Computed values

Task: estimate the LAK with a full core hole on r2SCAN geometries result for an O atom (neighbours Ga at 1.87 Å (which has 4 O), Zn at 2.19 Å (4 O), In at 2.31 Å (5 O), In at 2.35 Å (5 O); 2.79 Å from the defect) at an O vacancy (charge +2; the missing O was bonded to 3 In and 1 Zn; nearest metals In at 2.4 Å, In at 2.4 Å, In at 2.4 Å, Zn at 2.9 Å and In at 3.2 Å) in a-In–Ga–Zn–O with cation ratio In:Ga:Zn = 3:1:2 (remark: such values missed their lab check; a learned potential made the glass).
Answer: O K-edge NEXAFS onset shift referenced to the same atom without the defect -0.29 eV and shift of the intensity-weighted mean energy of the O K-edge absorption vs. the same atom with the defect absent -0.28 eV

Task: estimate the GGA-PBEsol result for Mg/Mo co-doped tetragonal ZrO₂ (P42/nmc) with 6.25% Mg and 6.25% Mo on the cation sites (0 GPa, Zr₂₈Mg₂Mo₂O₆₄ quasirandom supercell, single configuration) (remark: the same calculation in r2SCAN+rVV10 missed its lab check).
Answer: energy relative to the polar orthorhombic Pca2_1 phase 2.1 meV per formula unit